DFT results

Formula; Space group; System; Theory; Remark; Result
surface reaction CH₂C(O)O* + O* ⟶ CHC(O)O* + OH* on the Mo(321) slab; -; -; optB88-vdW//rev-vdW-DF2; the same calculation in rev-vdW-DF2 missed its lab check; reaction barrier referenced to the separately adsorbed reactants 1.30 eV
amorphous-phase InGaZnO₄; -; "O atom (bonded to 2 In and 2 Zn; 3.46 Å from the defect) at interstitial H (charge -1; as a hydroxyl; nearest metals Ga at 2.5 Å, In at 2.6 Å, Zn at 2.8 Å, Zn at 2.9 Å and In at 3.1 Å)"; LAK on r²SCAN geometries; "such values missed their lab check; a learned potential made the glass; it may ionize in a larger cell; metals trap two of the electrons, and in HSE06 such forms are almost never as stable as charge +1"; C_Q(¹⁷O) -2.64 MHz
3C-SiC; F-43m; Pt on C's site, charge +2; DFT (r2SCAN); -; "nearest-neighbor Pt–Si distance (4 Si atoms) 2.23 Å; force constant k of the Pt–Si stretch (4 nearest Si atoms) 15.5 eV/Å²"
amorphous Ta₂O₅ film surface with an areal OH density of 4.7/nm²; -; "reaction O-H* + MoO2Cl2 → O-MoO2Cl* + HCl at a full inhibitor layer of acetic acid (bound by AcOH + OH* → C2H3O2* + H2O; 3.9 per nm²), less one molecule per cell,, A = 1.27 nm² per cell"; optB88-vdW//r²SCAN+rVV10; "not checked against measurements; from a constrained structure, not a true saddle; one patch of a glass that a learned potential made; the slab has a lower form"; "transition-state energy relative to the separated reactants -0.43 eV; activation barrier from the adsorbed state 1.32 eV; change in transition-state energy on inhibition, inhibited minus uninhibited, most favourable site on each surface 0.82 eV"
substrate-free HfO₂ film 3 cation layers thick, cut parallel to the (111) plane of the cubic Fm-3m crystal; -; bare slab, symmetry preserved; r²SCAN+rVV10; "not checked against measurements; keeps its phase only while its symmetry is held; the k-mesh can miss a band edge"; "ionization energy averaged over both surfaces 7.23 eV; E_vac − E_CBM averaged over both faces 2.53 eV; theoretical band-gap energy (counting any surface states) 4.70 eV"
perovskite SrCeO3; -; stress-free, space group Pnma, pseudocubic axes a ≤ b ≤ c; DFT (LDA); the same calculation in PBEsol on the r2SCAN+rVV10 structure missed its lab check; "ε∞ along a 5.22; bb component of the electronic dielectric tensor 5.32; cc component of the high-frequency dielectric tensor ε∞ 5.32"
gas-phase ion-pair formation e⁻ + BH3(thf) → BH2(thf)⁺ + H⁻ + e⁻; -; thf: tetrahydrofuran; r²SCAN-D4//ωB97X-D3(BJ); not checked against measurements; thermochemical threshold at 0 K 8.27 eV
amorphous SiO₂ film surface with an areal OH density of 4.1/nm²; -; "reaction O-[C2H6ClSi]* + Ru(EtCp)2 → O-Ru(EtCp)* + [C2H6ClSi]EtCp (Ru(EtCp)2 = bis(ethylcyclopentadienyl)ruthenium) at a full inhibitor layer of dichlorodimethylsilane (bound by SiMe2Cl2 + H* → SiC2H6Cl* + HCl; 2.8 per nm²), less one molecule per cell,, lateral cell area 1.45 nm², under 10 Pa of gas"; transition-state theory on r²SCAN+rVV10; "not checked against measurements; from a constrained structure, not a true saddle; one patch of a glass that a learned potential made; the slab has a lower form; with estimated vibrations"; "log10(net TOF / s⁻¹) at 150 °C, without competing reactions -34.2; log10(net TOF / s⁻¹) at 250 °C, without competing reactions -27.1; log10(net TOF / s⁻¹) at 350 °C, without competing reactions -22.2"
dissociation of an isolated IrF₂Cl molecule into IrF₂ and Cl⁻ upon capture of a free electron; -; -; PBE0-D3(BJ)//ωB97X-D3(BJ); not checked against measurements; thermochemical threshold at 0 K -0.91 eV
reaction TiCpCl2* + AlH3Cl* → TiHCpCl2* + AlH2Cl* on Al-terminated Al3Ti(110); -; -; rev-vdW-DF2; "this method missed its lab check; only an estimate, as no saddle converged"; reaction barrier referenced to the separately adsorbed reactants 0.31 eV
oxidative attack by peroxyacetic acid on the Si–H bond of SiH₂F-H in aqueous medium; -; stepwise oxidative pathway, 1 M etchant, 3 added explicit waters; ωB97M-V/C-PCM//B3LYP-D4; this method missed its lab check; "ΔG(separated reactants → reactant complex) at 25 °C 23.3 kJ mol⁻¹; Gibbs free energy of the first transition state (Si-O bond formation and H transfer) relative to the separated reactants at 25 °C 47.3 kJ mol⁻¹; ΔGIM relative to the sum of the isolated reactants (adduct intermediate, T = 25 °C) 44.3 kJ mol⁻¹; ΔG(25 °C) for separated reactants → TS2 (Si–H and O–O cleavage with H–O formation and H transfer) 97.8 kJ mol⁻¹; product-complex free energy at 25 °C, referenced to the free reactants -423.2 kJ mol⁻¹"
Ir; Fm3̄m, #225; pure shear stress on the (111) plane in the [112̄] direction; DFT-PBEsol; "the same calculation in r2SCAN missed its lab check; in r2SCAN an instability sets in before the peak"; theoretical strength in shear τth (first local maximum of the Cauchy stress) 20.7 GPa
clean W(110) surface; -; "tetrakis(dimethylamido)hafnium adsorbed on a full inhibitor layer of 1,2,4-triazole (bound by triazole → C2H3N3*; 2.7 per nm²), A = 1.48 nm² per cell"; r²SCAN+rVV10; -; "minimum interatomic distance between Hf of the adsorbed molecule and N of the inhibitor layer 2.23 Å; precursor Hf height relative to the top of the undisturbed layer (highest heavy atom) 2.6 Å; net Bader charge of the adsorbed molecule 0.06 e"
amorphous In-Zn mixed oxide with a molar In-to-Zn ratio of 1:5; -; "O atom (of a hydroxyl; neighbours Zn at 1.97 Å (which has 5 O), Zn at 2.03 Å (5 O), Zn at 2.10 Å (5 O); H at 0.969 Å; 0.97 Å from the defect) at interstitial H (charge +1; as a hydroxyl; nearest metals Zn at 2.4 Å, Zn at 2.5 Å, Zn at 2.6 Å, Zn at 2.6 Å and Zn at 2.7 Å)"; HSE06 ΔSCF on r²SCAN geometries; "a learned potential made the glass; includes a lasting rearrangement of the glass; without the cell's charged background, about 0.2 eV higher per unit of positive charge"; O 1s XPS binding energy shift vs. the mean over O atoms in the defect-free film 1.29 eV
uncoated Cu₂O(111) substrate; -; ordered monolayer of the sulfonic acid C10H5F17O3S (R-SO3H → RSO3* + H*, R = 1H,1H,2H,2H-perfluorodecyl, H* on a surface anion), 2.15 × 10¹⁴ molecules/cm², 2 per cell; rev-vdW-DF2; "this kind of calculation missed its lab check; such tilts were far too large; a non-stoichiometric surface may be more stable; includes a rearrangement of the surface"; average tail tilt angle from the surface normal 59 degrees
an O vacancy with added 2 H near the interface of amorphous HfO2 on amorphous InGa3Zn2O8; -; 1.4 Å into the amorphous InGa3Zn2O8 from interface 1; hybrid DFT (HSE06); "one site in one model; includes a wider rearrangement of the stack; a lower structure may be missing; the passivant doesn't stay bonded at the defect; binding against interstitial H probably comes from the glass's unlike sites, not an attraction; not checked against measurements"; binding energy relative to 2 separated H interstitials 4.9 Å deep in amorphous InGa₃Zn₂O₈ (positive for binding), with the Fermi level at the a-InGa₃Zn₂O₈ midgap 0.65 eV
dissociation of adsorbed Ta(NH₃)I₂ to adsorbed TaI₂ and NH₃ on N-terminated ε-TaN(101̄1); -; -; r²SCAN+rVV10//rev-vdW-DF2; the same calculation in rev-vdW-DF2 missed its lab check; activation energy (Ea) relative to the adsorbed reactant state 1.28 eV
reaction Rh(C2H4)2Cp(g) + 15/2 H2(g) → Rh(s) + 2 C2H4(g) + 5 CH4(g); -; -; RPBE//rev-vdW-DF2; this method missed its lab check, putting depositions too far uphill; "ZPE-uncorrected reaction energy (electronic energies only) -6.50 eV; Gibbs free energy change at 200 °C for gaseous reactants and products each at 1 bar -5.08 eV; Gibbs free energy change at 300 °C for gaseous reactants and products each at 1 bar -5.00 eV; Gibbs free energy change at 400 °C for gaseous reactants and products each at 1 bar -4.90 eV"
CHC adlayer on Al-terminated RuAl(100); -; in-plane cell area 1.07 nm²; rev-vdW-DF2; at best metastable in rev-vdW-DF2; "work function at an adsorbate density of 11.2 nm⁻² 3.16 eV; Bader net charge per adsorbed species (mean) at 11.2/nm² -1.15 e"
Si(100)-(2×1):F with one F per dimer atom; -; etch step (*Si)2(*SiF)SiF + ClF(g) → (*Si)(*SiF)SiF2 + *SiCl (ClF breaking the Si-Si back bond), simulation cell of 1.18 nm²; r²SCAN+rVV10; "this method missed its lab check on barriers; a lower path may exist"; "activation energy from the adsorbed state 0.39 eV; transition-state energy relative to the separated reactants 0.07 eV; reverse activation barrier 4.13 eV; overall energy barrier (largest rise from any state to a later one) 0.39 eV"
gas-phase reaction MnCp(CO)2(OH2) → MnCp(CO)(OH2) + CO; -; -; a collision-limit estimate on ωB97M-V//PBE0-D3(BJ); "not checked against measurements; unsure, as CCSD(T) disagrees; a ground state's spin is unsure"; "log10 of the upper limit to the high-pressure-limit rate constant (s⁻¹) at 200 °C 8.2; log10 of the upper limit to the high-pressure-limit rate constant (s⁻¹) at 300 °C 10.4; log10 of the upper limit to the high-pressure-limit rate constant (s⁻¹) at 400 °C 12.0"
α-Al₂O₃; R3̄c, #167; C interstitial (Cᵢ), spin-1/2 center with charge +3 and roughly C1 symmetry; DD-PBE0 on HSE06 geometries; a lower, rearranged state exists; "total aluminum spin population 0.02 electrons; total carbon spin population 0.66 electrons; total oxygen spin population 0.32 electrons"
O at the asymmetric 35.4° grain boundary (1 -4 1)/(-11 -4 5) (Σ27) in fcc Cu; -; lowest-energy configuration from the search, coverage 9.83 nm⁻²; r²SCAN + Landauer transport; "this method missed its lab check on pure metals' clean boundaries; the solute changed the boundary's structure; a lower structure may exist"; "solute contribution to the specific grain boundary resistance 1.85 fΩ m²; resistance–area product (RA) 2.02 fΩ m²; ⟨R⟩, average electron reflection probability 69.6 %; Landauer conductance divided by cross-sectional area 0.3442 ×10¹⁵ S/m²"
gas-phase ion-pair formation e⁻ + Si(OH)3(OMe) → Si(OH)3⁺ + OCH3⁻ + e⁻; -; -; PBE0-D3(BJ)//ωB97X-D3(BJ); not checked against measurements; thermochemical threshold at 0 K 10.43 eV
bare Pnma-NiSi(010) (b < a, c); -; "reaction [C4H9S]* + HfCl4 → Cl* + [C4H9S]HfCl3 at a full inhibitor layer of butanethiol (bound by BuSH → C4H9S* + H*; 4.4 per nm²), less one molecule per cell,, lateral cell area 1.13 nm², under 10 Pa of gas"; transition-state theory on optB88-vdW//r²SCAN+rVV10; "not checked against measurements; from a constrained structure, not a true saddle; the reference layer relaxed to a lower form; the separated products may be too high; the slab has a lower form; with estimated vibrations"; "log10(net TOF / s⁻¹) at 150 °C, without competing reactions -7.9; log10(net TOF / s⁻¹) at 250 °C, without competing reactions -4.0; log10(net TOF / s⁻¹) at 350 °C, without competing reactions -2.3"
vacant O site in amorphous Ga₂O₃; -; sample #4, 180 atoms; DFT (r2SCAN); "a learned potential made the glass; not checked against measurements"; "mean energy over all O sites relative to the most stable form found, charge +2, each only locally relaxed 1.69 eV; standard deviation of the energy over all oxygen sites, charge +2, each only locally relaxed 0.91 eV"
product complex (PC) for the ligand exchange RuCl₄(g) + BH₃(g) → RuHCl₃(g) + BH₂Cl(g); -; in the singlet electronic state; ωB97X-D3(BJ); a ground state's spin is unsure; ΔS(298 K, 1 bar) relative to separated reactants -134.9 J/(mol K)
gas-phase reaction YPh3 → YPh2 + Ph; -; -; PBE0-D3(BJ); -; "R(Y-C_LG) in the reactant, LG = leaving group 2.310 Å; total WMBO to the leaving ligand 0.72; inverse compliance constant of the breaking bond 166 N/m; total Bader charge of the departing ligand in the reactant complex -0.68 e; ΔE_elec for dissociation into unrelaxed fragments 353 kJ mol⁻¹"
AlH₂(N(CH₃)₃)* → AlH₂* + N(CH₃)₃* on Al/Sc-terminated Al₃Sc(111); -; -; harmonic transition-state theory on optB88-vdW//rev-vdW-DF2; the same calculation in rev-vdW-DF2 missed its lab check on barriers; "log10 of the rate constant of the forward reaction in s⁻¹ at 200 °C 7.4; log10 of the rate constant of the forward reaction in s⁻¹ at 300 °C 8.5; log10 of the rate constant of the forward reaction in s⁻¹ at 400 °C 9.3; base-10 logarithm of the per-site reverse rate constant in s⁻¹ at 300 °C and unit coverages 8.5"
reaction Ru(C6H6)(chd)(g) → Ru(s) + 2 C6H6(g) + H2(g); -; chd: 1,3-cyclohexadiene; rev-vdW-DF2; this method missed its lab check, putting depositions too far uphill; "ZPE-uncorrected reaction energy (electronic energies only) -1.04 eV; Gibbs free energy change at 200 °C for gaseous reactants and products each at 1 bar -2.57 eV; Gibbs free energy change at 300 °C for gaseous reactants and products each at 1 bar -2.84 eV; Gibbs free energy change at 400 °C for gaseous reactants and products each at 1 bar -3.11 eV"
beta-N₄Si₃; P6₃/m, #176; H interstitial (Hᵢ), minimum-energy configuration at every charge state; hybrid DFT (HSE06); not checked against measurements; "variation in defect formation energy with Fermi level at the top of the valence band, charge state -1, isotropic volume change of -1.5% 102 meV; variation in defect formation energy with Fermi level at the top of the valence band, charge state -1, isotropic volume change of +1.5% -101 meV; change in defect formation energy at -2% biaxial strain in the (001) plane for charge state -1, with the Fermi level at the VBM 282 meV; change in defect formation energy at +2% biaxial strain in the (001) plane for charge state -1, with the Fermi level at the VBM -327 meV; formation enthalpy change of the defect in charge state -1 with uniaxial loading along [100] to -1% strain, preferred orientation, Fermi energy at the valence-band edge 13 meV; formation enthalpy change of the defect in charge state -1 with uniaxial loading along [100] to +1% strain, preferred orientation, Fermi energy at the valence-band edge -102 meV"
a Si dangling bond (backed by two Si and one O) with added Br near the interface of HfO2/SiO2 on Si(001); -; 0.6 Å into the Si from interface 1, the upper (001) face of Si against SiO2; hybrid DFT (HSE06); "one site in one model; the site was built around H, so may be tight; a lower structure may be missing; not checked against measurements"; "passivation energy E_pass vs. molecular Br₂ (EF = Ev + Eg/2 of Si, exothermic if negative) -1.85 eV; passivation energy with HBr, releasing 1/2 H₂ (negative if exothermic, Fermi level at Si midgap) -1.30 eV"